ωB97X-D3(BJ) gives gaseous HfCl3(StBu)⁺ (doublet, cation of: (tert-butanethiolato)trichlorohafnium) a zero-point energy of 3.466 eV.
r2SCAN+rVV10 predicts that SiH2I2 adsorbed on Si(111), with one H on each top Si atom (coverage 0.87 per nm², intact) has a net Bader charge on the adsorbate of 0.02 e and a vacuum level shift on adsorption of -0.07 eV.